DFT results

1. A15 AuNb3, biaxial ε_∥ = +3%, (111) plane: GGA-PBEsol average DOS within approximately ±0.2 eV of the Fermi level 1.357 states/eV per atom, ΔE vs. the undeformed cell 19.77 meV atom⁻¹, mean in-plane normal stress in the tension-positive convention 6.058 GPa
2. HfZrCu (space group P4/nmm): LDA average DOS within approximately ±0.2 eV of the Fermi level 0.634 states/eV per atom
3. CaPt2Zr (space group #123): optB88-vdW (remark: doubtful) average DOS within approximately ±0.2 eV of the Fermi level 0.587 states/eV per atom, ⟨v_F⟩ 4.980 10⁵ m/s
4. D022 Al3Nb, -1% [100] uniaxial strain: revTPSS average DOS within approximately ±0.2 eV of the Fermi level 0.159 states/eV per atom, ⟨v_F⟩ 2.928 10⁵ m/s, ΔE vs. the undeformed cell 1.107 meV atom⁻¹, stress along the uniaxial loading direction (positive for tension) -2.192 GPa